- Al2SiS (I-42d): r²SCAN bulk modulus 72 GPa
- SrAu6Ga (R-3m): r²SCAN bulk modulus 91 GPa
- TiPd5Sn (P4/mmm): r²SCAN bulk modulus 159 GPa
- C6H12Cl2MnN4O2 (P21/c): r2SCAN+rVV10 bulk modulus 17 GPa
- VCoRuZn (F-43m): r²SCAN bulk modulus 209 GPa
- ordered CuGeAs0.5P1.5 (C2): r²SCAN bulk modulus 88 GPa
- Nb3Fe8Zn (R3m): r²SCAN bulk modulus 157 GPa
- aubertite (CuAl(SO4)2Cl·14H2O): r2SCAN+rVV10 bulk modulus 33 GPa